Computed values

| crystal | system | functional | remark | core-level In 3d5/2 binding-energy shift (relative to the substrate's own line) [eV] |
|---|---|---|---|---|
| bare amorphous InGaZnO4 substrate | surface In atom (bonded to 4 O, and to N of the adsorbate; 1.0 Å below the adsorbate-free surface's top heavy atom) beside intact adsorbed In(NMe2)3, coverage 0.86 per nm² | HSE06 ΔSCF on r²SCAN+rVV10 geometries | its lab check passed, but had no case like this; one small patch, and a learned potential made the glass | -0.18 |